Calculated properties

Formula; Symmetry; Theory; Volume [Å³/atom]
orthorhombic Br2 Ca1 Cl1 In1; Cmcm, No. 63; DFT-PBEsol; 29.8
cubic Al1 Mn1; Pm-3m, No. 221; r2SCAN+rVV10; 13.7
monoclinic S5 Sc6; C2/m, No. 12; DFT-r2SCAN; 18.7
Hf7ZrFe2Ni2As4; Cm; r2SCAN+rVV10; 17.1
monoclinic Ag1 Cd1 Cu1 I4; C2, No. 5; DFT-PBEsol; 33.9
tetragonal Al2 In1 Ni3; P4/mmm, No. 123; DFT-r2SCAN; 12.9
orthorhombic Al3 Ga1 Ir2 Mn4 Pt2 Rh4; Fmm2, No. 42; SevenNet-0 (machine-learned potential); 14.1
TiAu2Al; P4/mmm; DFT-PBEsol; 16.2
monoclinic Ba3 Cu1 In1; C2/m, No. 12; DFT-PBEsol; 39.6
orthorhombic Cu2 Ir3 Rh2; Imm2, No. 44; DFT-r2SCAN; 13.4
V3C; Pnma; SevenNet-0 (machine-learned potential); 11.1
monoclinic Bi3 Mg2 P1 Sr4; Cm, No. 8; DFT-PBEsol; 32.8